Computed values

Q: What does GAM give for AuNiRu₄ (space group P4/mmm, no. 123)?
A: The calculated band gap is 0.00 eV.

Task: estimate the PBEsol result for MgGeF₆ (space group Fm-3m, no. 225).
Answer: G_VRH 43.31 GPa, Young's modulus (Voigt–Reuss–Hill average) 110.5 GPa, c11 198.4 GPa, c12 23.77 GPa and c44 25.96 GPa

Task: estimate the PBEsol on HSE06 bands with spin–orbit coupling result for LiHfPtAl (space group F-43m).
Answer: direction-averaged μ_e at 300 K 23.12 cm²/(V s) and μ_h (300 K, directional average) 45.29 cm²/(V s)

Q: What does PBEsol give for MgRuGa (space group I4mm)?
A: The elastic-constant Debye temperature T_D is 392.9 K.

Task: estimate the PET-OMat-S+D3(BJ) (machine-learned potential) result for Mg3HgZn2Te6 (space group P3m1).
Answer: bulk modulus B 40 GPa

Q: What does PET-OMat-S (machine-learned potential) give for Sc2SnS4 (space group C2/m)?
A: The average volume per atom is 23.8 Å³ per atom.

Task: estimate the PET-OMat-S (machine-learned potential) result for Ta₂Ti₂N₃ (space group I4/mmm, no. 139).
Answer: ΔE_f -1.36 eV atom⁻¹

Q: What does PBEsol give for ordered Ta₀.₅Nb₀.₅W₀.₅Mo₀.₅ (space group I4/mmm, no. 139) ((001) in-plane biaxial strain of -0.5%)?
A: The D(E) averaged from about 0.2 eV below to about 0.2 eV above E_F is 0.601 states/eV per atom, the elastic strain energy is 1.208 meV per atom and the avg. in-plane stress (+ = tension) is -2.257 GPa.